At the r²SCAN+rVV10 level, a free-standing (011) slab of nonpolar orthorhombic (Pbcn) ZrO2 with 7 cation layers (Miller indices referred to a 5.0 × 5.6 × 5.2 Å cell, clean surface) (remark: this method missed its lab check; the Pbcn crystal isn't quite a minimum; it may have no barrier to the lower form; only metastable) shows a change from the bulk in the spacing between cation layers 1 and 2 (counted from the surface, mean of both faces) of -2.5 %, a change from the bulk in the spacing between cation layers 2 and 3 (counted from the surface, mean of both faces) of -14.8 % and a change from the bulk in the spacing between cation layers 3 and 4 (counted from the surface, mean of both faces) of 0.4 %.

According to r²SCAN molecular dynamics, the recoil ejection of Hf from the surface of reconstructed bare monoclinic HfO2(001) with O then replaced by 2 Br at 0.9 per nm² (Hf kicked along the outward surface normal, bonded by 5 Hf-O and 1 Hf-Br bonds, 1.92 Å beneath the topmost atom, 1.06 nm² supercell, T = 0 K) (remark: not checked against measurements; may be off, as the trajectory didn't conserve energy well; it probably has to squeeze past another atom; a weaker kick sends it skimming sideways, and might free it in the end) has a threshold recoil energy (at which the Hf leaves as HfO2) of 14.6 eV.

According to harmonic transition-state theory on r²SCAN+rVV10//rev-vdW-DF2, the reaction SiF3I* → SiF2I* + F* on Si-terminated Mo5Si3(110) (remark: the same calculation in rev-vdW-DF2 missed its lab check on barriers; the saddle is mainly another motion than the bond's breaking) has a log10 of the forward rate constant in s⁻¹ (200 °C) of 1.3, a log10 of the forward rate constant in s⁻¹ (300 °C) of 3.1, a log10 of the forward rate constant in s⁻¹ (400 °C) of 4.5, a log10 of the backward rate constant in s⁻¹ (300 °C, per site at unit coverages) of -1.3 and a log10 of the reaction probability per collision from the gas (300 °C) of -9.7.

According to optB88-vdW//rev-vdW-DF2, SiH4* on NbSi2(10-12) (Si-terminated) with 16.3 F per nm² pre-adsorbed (simulation cell of 1.53 nm² in the surface plane) (remark: the same calculation in rev-vdW-DF2 missed its lab check on clean surfaces; the surface itself rearranges; it may split as it lands; an adsorbed state may be short-lived; the layer has a lower arrangement that the search missed; may include a further rebuilding of the surface; it binds differently on the clean surface) has a change in adsorption energy from the clean surface (positive if weaker) of 0.38 eV.

At the HSE06 on r²SCAN+rVV10 geometries level, polar orthorhombic ZrO2 (S.G. 29, Pca21), 3.12% O site vacancies, uncompensated ((111) film at +2% biaxial strain (Zr32O62 cell), homogeneous reversal with exchange of polar and spacer layer roles) (remark: not checked against measurements) shows a switching barrier of 28.3 meV per formula unit.

According to r2SCAN, N at the Σ11 (113)[1-10] symmetric tilt grain boundary in fcc Ag (most stable interstitial site, one solute atom per 0.70 nm²) (remark: this method missed its lab check) has a segregation energy from an interstitial site in bulk Ag (negative if bound) of -0.36 eV.

At the r²SCAN ΔSCF level, the (Zr(Ga)–Va(Ga)) defect complex in monoclinic Ga2O3 (charge -2, on the Ga site with 4 O at 1.84 to 1.87 Å, atom: O with 3 Ga at 1.89 to 1.94 Å, 2.0 Å from the defect) (remark: such values missed their lab check) shows a core-level O 1s binding-energy shift (relative to the same site in the perfect crystal) of -1.88 eV, a core-level O 1s binding-energy shift (relative to the mean over O's sites in the perfect crystal) of -1.78 eV, an initial-state part of the O 1s shift (relative to the same site in the perfect crystal) of -1.95 eV and a final-state (screening) part of the O 1s shift (relative to the same site in the perfect crystal) of 0.07 eV.

At the RPBE on r²SCAN+rVV10 geometries level, a shorted capacitor of wurtzite AlN (0001) between Cr(001) electrodes (8 cation planes thick, bcc Cr strained to fit the film, abrupt single-domain model) (remark: the same calculation in HSE06 missed its lab check; sensitive to spin) shows an electron barrier (interface that the polarization points away from) of 1.99 eV, an electron barrier (interface that the polarization points toward) of 2.02 eV, a hole barrier (interface that the polarization points away from) of 2.35 eV and a hole barrier (interface that the polarization points toward) of 2.32 eV.

At the optB88-vdW//rev-vdW-DF2 level, the reaction Hf(cyclo[CCHCHCHCH])(Cp)* → Hf(Cp)* + cyclo[CCHCHCHCH]* on Si-terminated HfSi(210) (axes b < c < a) (remark: the same calculation in rev-vdW-DF2 missed its lab check) shows an activation barrier from the adsorbed reactant of 0.91 eV.

According to harmonic transition-state theory on r²SCAN+rVV10//rev-vdW-DF2, the dissociation of adsorbed Ir(CH2CHCH2)3 into adsorbed Ir(CH2CHCH2)2(CH2CCH2) and H on O-precovered Ir(211) (7.7 O atoms per nm²) (simulation cell of 1.82 nm² in the surface plane) (remark: the same calculation in rev-vdW-DF2 missed its lab check on clean surfaces' barriers; may be too fast, as any rise to the separated fragments isn't counted) has a log10 of the forward rate constant in s⁻¹ (200 °C) of 9.5, a log10 of the forward rate constant in s⁻¹ (300 °C) of 9.9, a log10 of the forward rate constant in s⁻¹ (400 °C) of 10.2 and a log10 of the reaction probability per collision from the gas (300 °C, if the layer doesn't block it) of 0.0.

According to RPBE on rescaled r²SCAN geometries, a free-standing (0001) nanofilm (thickness 0.52 nm) of Al3Pd2 (space group P-3m1) (5-atomic-layer slab, both surfaces Al-terminated, unrelaxed spacing of 1.02 Å to the subsurface Pd layer, T = 300 K, transport along [1-100]) (remark: not checked against measurements) has a ballistic conductance per width of 4.71 G₀/nm, a ballistic conductance per cross-sectional area of 0.698 ×10¹⁵ S/m², a ratio to the bulk's ballistic conductance per area of 1.25 and a ratio to the bulk's conductivity (at the same constant relaxation time) of 1.27.

At the HSE06 on r²SCAN geometries level, a Zn atom (bonded to 4 O; 3.47 Å from the defect) at an O vacancy holding one H (charge +1; as H on metal; the missing O was bonded to 2 Ga and 2 Zn; nearest metals Ga at 1.8 Å, Ga at 1.9 Å, Zn at 2.5 Å, Zn at 2.7 Å and Zn at 3.3 Å) in amorphous In-Ga-Zn oxide (In:Ga:Zn = 1:1:4) (remark: such values missed their lab check; a learned potential made the glass; includes a lasting rearrangement of the glass) shows a quadrupole coupling C_Q of ⁶⁷Zn of -7.0 MHz.